r2SCAN on r2SCAN+rVV10 geometries gives a C atom (bonded to H and 2 C, and to W of the surface; one of 2 alike) of intact adsorbed (benzene)(1,3-cyclohexadiene)ruthenium on clean W(110) (θ = 0.88 nm⁻²) (remark: partly dissociated, with a bond stretched by over 18%) a Bader charge of C (ground state) of -0.24 e, a Bader charge of C (with the core hole, counting its charge) of -1.17 e, an adsorbate's gain of Bader electrons with the core hole (which overstates the charge transfer) of 0.90 and a range of the initial-state C 1s shifts over the like atoms (highest less lowest) of 0.18 eV.
harmonic transition-state theory on rev-vdW-DF2 predicts that the reaction Ti(N(CH3)2)2Cl2* → Ti(CH3NCH2)(N(CH3)2)Cl2* + H* on Al-terminated γ-TiAl(110) precovered with 6.6 H per nm² (surface cell area 1.37 nm²) (remark: this method missed its lab check on clean surfaces' barriers; the layer has a lower arrangement that the search missed; counts from the reactant's rearranged layer; the top may be too high, as its layer is in a higher form than the reactant's; may be too fast, as any rise to the separated fragments isn't counted) has a log10 of the reaction probability per collision from the gas (300 °C, if the layer doesn't block it) of -0.2.
r2SCAN+rVV10 with HSE06 band edges gives Y at the Al position in Al2SbAs (P-4m2) (ordered alloy, under the most favorable growth conditions for the defect, Δμ_Y = -2.46 eV and Δμ_Al = 0 eV relative to the elemental phases) (remark: the defect may not keep this charge in a larger cell; not checked against measurements) a formation energy with Fermi level at valence band top (charge +1) of 2.41 eV and a formation energy with Fermi level at valence band top (charge -1) of 3.83 eV.
r2SCAN+rVV10 gives a parallel-plate capacitor of wurtzite-type AlN(0001) with both Al(111) plates grounded (8 cation planes thick, fcc Al strained to fit the film, abrupt single-domain model, polarized from bottom to top, with one N vacancy in the outermost layer at the bottom interface, one per 58 Å², neutral cell, planes counted from the interface that the polarization points away from) (remark: not checked against measurements; an electrode reconstructed) a defect-induced band shift relative to the Fermi level in cation plane 7 of -0.04 eV and a defect-induced band shift relative to the Fermi level in cation plane 8 of -0.02 eV.
HSE06 on r2SCAN geometries gives an O atom (bonded to 2 Ga and 1 Zn; 2.42 Å from the defect) at interstitial H (charge -1; as H on metal; nearest metals Zn at 1.6 Å, Ga at 2.1 Å, Ga at 2.4 Å, Zn at 3.0 Å and Zn at 3.1 Å) in a-GaZnO (Ga:Zn = 1:1) (remark: such values missed their lab check; a learned potential made the glass; usually not the lowest form at this charge) a quadrupole coupling C_Q of ¹⁷O of -4.65 MHz.
LAK on r2SCAN geometries predicts that an O atom (bonded to 2 Ga and 2 Zn at 1.96 to 2.07 Å) in amorphous In-Ga-Zn oxide (In:Ga:Zn = 1:1:2) (defect-free, quenched sample 7) (remark: such values missed their lab check; a learned potential made the glass) has a quadrupole coupling C_Q of ¹⁷O of 3.17 MHz.
r2SCAN predicts that Sc on Os's site in Os (P63/mmc) has a Bader charge of Sc of 1.53 e, a magnetic moment of Sc of 0 μB, a relaxation volume of 4.0 Å³ and a shortest Sc-Os distance of 2.73 Å.
r2SCAN predicts that Bi interstitial in a-W36Si14N50 (atom relaxed after insertion at the largest voids, unweighted mean over sites) (remark: this method missed its lab check; a learned potential made the glass; an estimate, as the glass settled further at some sites; a lower path may be missing; the glass settled further at some sites; single hops understate the barrier to diffusion) has a solution energy at the easiest hop's saddle (against bulk Bi) of 3.93 eV.
r2SCAN ΔSCF on r2SCAN+rVV10 geometries gives a C atom (in C9H23HfN3; bonded to 3 H and N; C-N 1.46 Å) of the adsorbed product of the step O-Hf(NEtMe)3* + H → O-Hf(NEtMe)2(NMeCHMe)* + H2 (earlier: Hf(NEtMe)4 binds at O-H and loses NEtMe as HNEtMe) on SiO2(101) (α-cristobalite, single SiOH: 4.9 nm⁻²) (θ = 0.61 nm⁻²) (remark: not checked against measurements; the product may have lower forms) a core-level C 1s binding-energy shift (relative to C bonded to 3 H and N in gaseous Hf(NEtMe)4, a mean over 4 such atoms) of 0.40 eV, an initial-state part of the C 1s shift (relative to C bonded to 3 H and N in gaseous Hf(NEtMe)4, a mean over 4 such atoms) of 0.84 eV and a final-state (screening) part of the C 1s shift (relative to C bonded to 3 H and N in gaseous Hf(NEtMe)4, a mean over 4 such atoms) of -0.44 eV.
r2SCAN+rVV10 predicts that a self-supporting (110) sphalerite-type ZnO film (F-43m) containing 10 cation layers (orientation referred to a 4.5 Å × 4.5 Å × 4.5 Å cell, 2×2 periodic cell, after adsorption of 6 H2O per 58 Å² on each face) (remark: not checked against measurements) has a mean cation Bader charge in cation layer 1 (counted from the surface, mean of both faces) of 1.34 e, a mean cation Bader charge in cation layer 2 (counted from the surface, mean of both faces) of 1.27 e, a mean cation Bader charge in cation layer 3 (counted from the surface, mean of both faces) of 1.26 e, a mean cation Bader charge in cation layer 4 (counted from the surface, mean of both faces) of 1.26 e and a mean cation Bader charge in cation layer 5 (counted from the surface, mean of both faces) of 1.26 e.
DD-r2SCAN + one-dimensional multiphonon theory with HSE06 coupling gives Al on Ga's site next to a vacancy of O in beta-Ga2O3 (C2/m) (on the Ga site with 6 O neighbours at a mean 2.00 Å and the O site with 3 Ga neighbours at a mean 1.87 Å, net spin 1 μB at charge +1 and 0 μB at charge 0, in a metastable form at charge +1) (remark: one charge is never the lowest (negative U); the pair isn't bound at some charges; from an extrapolated curve; such values missed their lab check badly, and real capture can be far faster) a direct multiphonon capture cross-section at 300 K (electron capture at charge +1) of 1.1e-15 cm².
r2SCAN+rVV10 predicts that the reaction O-H* + SnMe(NMe2)3 → O-Sn(NMe2)3* + CH4 (first ligand exchange) on hydroxylated rutile SnO2(110) (4.7 terminal OH nm⁻², 4.7 bridging OH nm⁻²) (1.29 nm² surface cell) (remark: charge probably enters the slab's conduction band, so it's sensitive to the k-mesh and method; sensitive to the slab's thickness) has a zero-point correction to the activation barrier (from the adsorbed state) of -0.13 eV and a zero-point correction to the adsorption energy before reaction of 0.01 eV.